Calculated properties

single Cu adatom on α-cristobalite SiO2(101) with 4.9 NH2 per nm², without surface reaction by PBEsol (remark: the same calculation in r2SCAN+rVV10 missed its lab check; the surface is metastable, as it has a lower form) → Eb = E_slab + E_atom − E_slab+atom 1.05 eV
3-layer stack of GaS in AbbA BaaB AbbA stacking, registry given bottom first, anions in caps by r2SCAN+rVV10 (remark: not checked against measurements) → share of the CBM partial charge density in layer 2 from the bottom 53 %, share of the CBM partial charge density in layer 3 from the bottom 24 %
SiH2CH3 on Si-terminated Mo3Si(110) by r2SCAN+rVV10//rev-vdW-DF2 (remark: the same calculation in rev-vdW-DF2 missed its lab check) → reaction energy to form it from the gases CH4, SiH4 and H2 -1.20 eV
polar orthorhombic (Pca21) ZrO2 with Ge on 6.25% of the cation sites, zero external stress, one Zr30Ge2O64 SQS supercell, one domain, index 1 for the long axis and 3 for the polar axis, pointing along P relative to fluorite by PBEsol (remark: not checked against measurements) → e33 -1.76 C/m2, e31 -2.18 C/m2, e32 -2.04 C/m2, e15 -0.38 C/m2, e24 1.03 C/m2